Calculations on a rhombohedral Ru4 Sc2 W1 Zr1(01-18) slab (space group R-3m) with r2SCAN yield a specific surface energy of 2.4 J/m^2. With r2SCAN, we obtain for the (10-13) surface of Ga2ZrSe4 (space group P3m1) a specific surface energy of 0.5 J/m^2.